| Compound | Symmetry | Case | Functional | Remark | Result |
|---|---|---|---|---|---|
| Ge2PN3 | P21, No. 4 | - | PBEsol+D3(BJ) | - | harmonic average of the effective mass of holes over crystal directions 0.531 m0 |
| Sn2GeSi | P-6m2, No. 187 | - | BEEF-vdW | - | density of states N(E) averaged over approximately E_F ± 0.4 eV 0.059 states/eV per atom |
| Ba2TiS3Se | Immm | (010) surface, 4.9 Å film | DFT (r2SCAN) | - | surface energy σ 0.32 J/m^2 |
| AgGa6 | P4/mmm, No. 123 | - | DFT (r2SCAN) | - | density of states N(E) averaged over approximately E_F ± 0.4 eV 0.345 states/eV per atom |
| (100)-oriented Rb2GeClBr3 surface | Immm, No. 71 | 12.9 Å film | hybrid DFT (HSE06) | - | CBM depth below vacuum 3.02 eV |
| YAsO | Cm | Cl substituting for O, 1 in 10 | rev-vdW-DF2 | doubtful: it includes the strain energy of another functional's geometry | substitution energy E_sub 4.00 eV |
| (110)-oriented PdNiSb surface | F-43m, No. 216 | 6.2 Å film | hybrid DFT (HSE06) | doubtful: it includes the strain energy of another functional's geometry | surface energy σ 1.07 J/m^2 |
| LaFeAl2O6 | R3 | - | hybrid DFT (HSE06) | not the ground state | theoretical maximum gap around the Fermi energy 3.605 eV; theoretical HOMO-LUMO gap 3.605 eV; highest spin moment of any atom 4.152 μ_B |
| (100)-oriented RbKMgH4 surface | I4mm, No. 107 | 10.1 Å film | hybrid DFT (HSE06) | - | theoretical E_gap 3.25 eV |
| CoNi3Cu2 | P-3m1, No. 164 | - | DFT (PBEsol) | - | magnetization M 0.55 μB/atom |
| Fe4Pt3Pd | P4/mmm, No. 123 | neutral hydrogen in an interstitial position, 32-atom cell | MS-PBEl | - | density of states N(E) averaged over approximately E_F ± 0.4 eV 0.627 states/eV per atom; spin polarization near E_F -48.30 %; M_tot per cell 55.07 μ_B; highest spin moment of any atom 3.153 μ_B |
| Ca4AlSn3 | C2/c, No. 15 | scandium-on-calcium substitution, 1 in 16 | DFT (PBEsol) | - | substitution energy E_sub 0.49 eV |